(101) surface of α-cristobalite SiO2 with 4.9 Q³ silanols per nm², reaction O-Si(OEt)3* + NH2 → O-Si(OEt)2(OCHMe)* + NH3 (hydrogen abstraction by a radical; following O-H* + Si(OEt)4 → O-Si(OEt)3* + EtOH; the grafted Si is bonded to one O of the surface), lateral cell size 1.63 nm²; RPBE//r2SCAN+rVV10 (remark: not checked against measurements; depends by tenths of an eV on whether the radical is hydrogen-bonded; depends on whether the radical takes a hydrogen bond); barrier height ΔE‡ referenced to the adsorbed reactant state: 0.16 eV; E_TS relative to the separated reactants: -0.01 eV; E(TS) − E(adsorbed products): 0.75 eV; effective barrier with desorption included (largest climb from any state to a later one along the reaction path): 0.16 eV
Si0.5Ge0.5(100) p(2×2), clean, with buckled (asymmetric) dimers, etch step NF3(g) → F (on 1 Si) + NF2 (on 1 Ge) (NF3 breaking its N-F bond), 1.22 nm² slab model; RPBE//r2SCAN+rVV10 (remark: not checked against measurements; one random arrangement of the alloy); ΔE‡ relative to the adsorbed reactants: 0.02 eV; barrier height relative to the separated reactants: 0.32 eV; backward barrier: 3.58 eV; overall barrier height (largest energy of any state relative to any preceding state): 0.32 eV
H-covered InN(000-1), reaction AlCl3(g) + H* → AlCl2* + HCl(g) (exchange with a surface group; the molecule's Cl atom bonds to the surface group's H atom, and the rest of the molecule stays on the surface) at a surface N atom, H on three top atoms in four, 1.30 nm² cell; HSE06-D3(BJ)//r2SCAN+rVV10 (remark: not checked against measurements); forward reaction barrier from the adsorbed state: 3.11 eV; transition state energy with respect to the isolated reactants: -1.00 eV; reverse reaction barrier measured from an intermediate: 0.63 eV; overall reaction barrier, maximum energy rise from any state to a subsequent state, including product desorption: 3.41 eV
CdF2 (111), ligand transfer F* + AlCl(CH3)2 → Cl* + AlF(CH3)2, which hands Cl to a top Cd atom (originally bonded to 7 F), A = 1.50 nm² per surface cell; RPBE//r2SCAN+rVV10 (remark: r2SCAN+rVV10 missed its lab check on barriers; no saddle was found); intrinsic barrier from the adsorbed state: 0.00 eV
bare Ru(0001), reaction CoCp2 → Co(C5H5)* + C5H5* (dissociative adsorption), 1.01 nm² cell; RPBE//r2SCAN+rVV10 (remark: r2SCAN+rVV10 missed its lab check on barriers; a lower path may exist; the saddle may be that of another motion); forward reaction barrier from the adsorbed state: 0.64 eV; transition state energy with respect to the isolated reactants: 0.67 eV
Ge(111):H (1 H per top Ge), etch step (*Ge)SiH2Cl + H2O(g) → *GeH + SiH2Cl(OH)(g) (H2O breaking the last Si-Ge back bond), 1.25 nm² slab model; HSE06-D3(BJ)//r2SCAN+rVV10 with a ωB97M-V cluster correction (remark: r2SCAN+rVV10 missed its lab check on barriers); ΔE‡ relative to the adsorbed reactants: 1.26 eV; barrier height relative to the separated reactants: 1.08 eV; E(TS) − E(adsorbed products): 1.87 eV; effective barrier (largest energy rise from an earlier to a later state along the pathway, including desorption): 1.26 eV
(0001) surface of β-Si3N4 terminated by NH2 (6.0 nm⁻²) and NH (6.0 nm⁻²), etch step (*N)SiF3 + H(g) → *N• + SiHF3(g) (H• breaking the last Si-N back bond, from the Si side; once the site has reacted with 2 HF), 1.50 nm² slab model; rev-vdW-DF2//r2SCAN+rVV10 (remark: r2SCAN+rVV10 missed its lab check on barriers; a lower path may exist; any barrier to the etchant's arrival is left out; semilocal DFT tends to lower or remove radicals' barriers; the saddle covers only a later part of the step); ΔE‡ relative to the adsorbed reactants: 0.51 eV; barrier height relative to the separated reactants: 0.36 eV; effective barrier (largest energy rise from an earlier to a later state along the pathway, including desorption): 0.58 eV
hydroxylated Al2O3(0001) of the α phase, with 5.1 terminal and 5.1 bridging OH groups per nm², reaction O-H* + ZrCl4 → O-ZrCl3* + HCl (first ligand exchange), lateral cell size 1.37 nm²; HSE06-D3(BJ)//r2SCAN+rVV10 (remark: r2SCAN+rVV10 missed its lab check on barriers; other bonds change too); barrier height ΔE‡ referenced to the adsorbed reactant state: 1.08 eV; effective barrier with desorption included (largest climb from any state to a later one along the reaction path): 1.24 eV
β2 phase of the otherwise clean GaAs(001)-(2×4) surface, reaction Al(CH3)2* → AlCH3* + CH3* (decomposition of an adsorbed fragment; the group's CH3 moves to a surface Ga atom that is two bonds from its site, and its Al atom bonds to a surface As atom that is bonded to its site) at a threefold atom at the trench's edge and the dimer atom that it bears (Ga-CH3 and As-Al(CH3)2), lateral cell area of 2.55 nm²; rev-vdW-DF2//r2SCAN+rVV10 (remark: r2SCAN+rVV10 missed its lab check on barriers; the surface rearranged as it relaxed); activation energy: 1.13 eV; reverse activation barrier E_a(rev): 0.55 eV
vitreous TiSi2O6, reaction Si-O + H2O → Si-OH + H-O of one molecule with one Si-O bond, for one representative 1.61 Å Si–O bond, attacked Si coordinated by 4 O, leaving O by 2 Si, Si–O–Si angle 134°; r2SCAN+rVV10 (remark: barely checked against measurements; a learned potential made the glass; other bonds change too; probably about 0.2 eV too low, to judge by coupled cluster on molecules; the search is unsure in glasses with a metal; includes the molecule's move from another atom, where it may react more easily; the attacked bond doesn't fully break); E_TS − E(lowest state of the molecule beside the bond): 2.14 eV
clean (-111) face of m-HfO2, reaction SiH3(NiPr2) → SiH3* + NiPr2* (dissociative adsorption), lateral cell size 1.31 nm²; RPBE//r2SCAN+rVV10 (remark: r2SCAN+rVV10 missed its lab check on barriers; a higher saddle may lie on the way); barrier height ΔE‡ referenced to the adsorbed reactant state: -0.03 eV; E_TS relative to the separated reactants: 0.93 eV; reverse activation barrier E_a,r: 0.07 eV; overall barrier height, max(E_j − E_i) over all states i and later states j: 0.96 eV
otherwise clean 2×1-reconstructed Si(001) under an in-plane strain of +1.5%, reaction SiH2* → SiH* + H* (decomposition of an adsorbed fragment; the group's H moves to a surface Si atom that is two bonds from its site) bridging the two atoms of one dimer (Si and Si), lateral cell area of 2.44 nm²; rev-vdW-DF2//r2SCAN+rVV10 (remark: r2SCAN+rVV10 missed its lab check on barriers; the path was followed in a higher electronic state); activation energy: 1.01 eV; reverse activation barrier E_a(rev): 0.86 eV
otherwise hydrogen-covered GaN(0001) surface, reaction H2O(g) + C2H5* → OH* + C2H6(g) (exchange with a surface group; the molecule's H atom bonds to the surface group's C atom, and the rest of the molecule stays on the surface) at a surface Ga atom, 3/4 ML H, with an H-terminated Ga neighbour, 1.05 nm² supercell; RPBE//r2SCAN+rVV10 (remark: not checked against measurements); forward reaction barrier from the adsorbed state: 0.82 eV; transition state energy with respect to the isolated reactants: 0.12 eV; reverse activation barrier measured from the adsorbed final state: 0.79 eV
vitreous Nb2O5, reaction Nb-O + NH3 → Nb-NH2 + H-O of one molecule with one Nb-O bond, for one representative 2.05 Å Nb–O bond, attacked Nb coordinated by 7 O, leaving O by 2 Nb, Nb–O–Nb angle 110°; r2SCAN on r2SCAN+rVV10 geometries (remark: barely checked against measurements; a learned potential made the glass; other bonds change too; probably about 0.2 eV too low, to judge by coupled cluster on molecules; the search is unsure in glasses with a metal; includes the molecule's move from another atom, where it may react more easily; the attacked bond doesn't fully break); E_TS − E(lowest state of the molecule beside the bond): 2.09 eV
hydroxylated rutile SnO2(110), with 4.7 terminal OH and 4.7 bridging OH per nm², reaction OH* + NH3 → NH2* + H2O (surface group's replacement), 1.29 nm² cell; rev-vdW-DF2//r2SCAN+rVV10 (remark: not checked against measurements; sensitive to the slab's thickness); forward reaction barrier from the adsorbed state: 2.22 eV; transition state energy with respect to the isolated reactants: 1.64 eV; reverse activation barrier measured from the adsorbed final state: 1.80 eV
clean (100) surface of TiN, reaction N2H4 → NHNH2* + H* (dissociative adsorption), lateral cell area of 1.16 nm²; r2SCAN+rVV10 (remark: this method missed its lab check on barriers; its electronic state is in doubt); forward reaction barrier from the adsorbed state: 0.70 eV; transition state energy with respect to the isolated reactants: -0.50 eV; reverse activation barrier E_a(rev): 0.04 eV
amorphous hydrogenated silicon with 10 at.% hydrogen content (simulated as H12Si108), reaction Si-H + HBr → Si-Br + H2 of one molecule with one Si-H bond, one 1.49 Å site chosen for a low transition-state energy, attacked Si having nearest neighbours H (1.49 Å) and Si (2.32, 2.32, 2.35 Å), leaving H having 1 Si; rev-vdW-DF2 on r2SCAN+rVV10 geometries (remark: barely checked against measurements; a learned potential made the glass; other bonds change too; probably about 0.2 eV too low, to judge by coupled cluster on molecules; the highest of 3 saddles; a higher saddle may lie on the way); E_TS − E(lowest state of the molecule beside the bond): 0.09 eV
otherwise H-covered 3C-SiC(001)-2×1, reaction SiH3CH3(g) → SiH2CH3* + H* (dissociative adsorption) at the two atoms of one dimer (bare Si and bare Si), 1.52 nm² cell; r2SCAN+rVV10 (remark: this method missed its lab check on barriers); forward reaction barrier from the adsorbed state: 0.19 eV; transition state energy with respect to the isolated reactants: -0.51 eV; reverse activation barrier E_a(rev): 2.62 eV
vitreous Si2N2O, reaction Si-N + CH3OH → Si-OCH3 + H-N of one molecule with one Si-N bond, one reaction site picked for a low-lying product, bond length 1.74 Å, first shell of the attacked Si: 1 O and 3 N, of the leaving N: 3 Si at 115° and 121° to the bond; r2SCAN+rVV10 (remark: barely checked against measurements; a learned potential made the glass; other bonds change too; probably about 0.2 eV too low, to judge by coupled cluster on molecules; includes the molecule's move from another atom, where it may react more easily; the attacked bond doesn't fully break); E_TS − E(lowest state of the molecule beside the bond): 1.69 eV
clean Pt(111), reaction N2H4 → NHNH2* + H* (dissociative adsorption), lateral cell area of 1.07 nm²; rev-vdW-DF2//r2SCAN+rVV10 (remark: r2SCAN+rVV10 missed its lab check on barriers; its electronic state is in doubt); forward reaction barrier from the adsorbed state: 0.86 eV; transition state energy with respect to the isolated reactants: -0.63 eV; reverse activation barrier E_a(rev): 0.48 eV
clean AlAs(110), reaction H2Se(g) → SeH* + H* (dissociative adsorption; SeH goes to the Al atom and H to the As atom) at two bonded surface atoms (bare Al and bare As), 1.36 nm² cell; HSE06-D3(BJ)//r2SCAN+rVV10 (remark: r2SCAN+rVV10 missed its lab check on barriers); barrier height ΔE‡ referenced to the adsorbed reactant state: 0.78 eV; E_TS relative to the separated reactants: -0.44 eV; reverse activation barrier E_a,r: 1.09 eV
otherwise H-passivated Ge(001)-2×1 surface, reaction AsH2C(CH3)3(g) → AsHC(CH3)3* + H* (dissociative adsorption; AsHC(CH3)3 goes to the Ge atom and H to the Sn atom) at the two atoms of one dimer (bare Ge and bare Sn), lateral cell area of 2.56 nm²; rev-vdW-DF2//r2SCAN+rVV10 (remark: r2SCAN+rVV10 missed its lab check on barriers); forward reaction barrier from the adsorbed state: 0.82 eV; transition state energy with respect to the isolated reactants: -0.26 eV; reverse activation barrier E_a(rev): 0.98 eV
α-AlF3 (01-12) surface with one additional AlF3 unit on it, ligand transfer F* + Al(CH3)3 → CH3* + AlF(CH3)2, which hands CH3 to the added Al atom (originally bonded to 5 F; already with 2 CH3 in place of as many F), A = 1.92 nm² per surface cell; ωB97M-V//r2SCAN+rVV10 (remark: r2SCAN+rVV10 missed its lab check on barriers; a lower path may exist; other bonds change too; the saddle may be that of another motion); intrinsic barrier from the adsorbed state: 1.84 eV; TS energy relative to separated reactants: -0.10 eV; reverse reaction barrier with the products still adsorbed: 1.02 eV
otherwise clean 2×2 reconstruction of the InP(111)A face, reaction AsH2C(CH3)3(g) + Cl* → AsHC(CH3)3* + HCl(g) (exchange with a surface group; the molecule's H atom bonds to the surface group's Cl atom, and the rest of the molecule stays on the surface) at a surface In atom, H on an adjacent P, 1.80 nm² surface cell; ωB97M-V//r2SCAN+rVV10 (remark: not checked against measurements); forward reaction barrier from the adsorbed state: 1.56 eV; transition state energy with respect to the isolated reactants: 0.60 eV; reverse activation barrier measured from the adsorbed final state: 0.06 eV; overall reaction barrier, maximum energy rise from any state to a subsequent state, including product desorption: 1.74 eV